Simulation summary

| formula | space group | functional | remark | energy relative to the composition-weighted average of In5P3S3 and Tl5P3S3 in their Pmm2 forms [meV atom⁻¹] |
|---|---|---|---|---|
| orthorhombic Tl4InP3S3 | Pmm2, #25 | B1WC | doubtful: it includes the strain energy of another functional's geometry | 8.808 |